Calculations on hexagonal ZnO (P63mc) with Mo substituting for 6.25% of the Zn atoms (2.6×10²¹ cm⁻³) (neutral-dopant supercell, cell held at the pristine r2SCAN lattice, mirror-only site symmetry, spin-orbit coupling omitted) with HSE06 on r2SCAN geometries (remark: not checked against measurements; another form is close in energy, and other methods may prefer it) yield an E_F relative to the CB edge (undoped host, equal number of excess electrons, jellium countercharge) of 1.854 eV. With r2SCAN, we obtain for cubic BN (F-43m) containing 2.7×10²¹ cm⁻³ substitutional Si on B sites (3.12% site fraction) (periodically repeated neutral dopants, lattice constants fixed at the undoped r2SCAN values, no SOC) (remark: not checked against measurements) an E_F relative to the CB edge (undoped host, equal number of excess electrons, jellium countercharge) of 0.743 eV.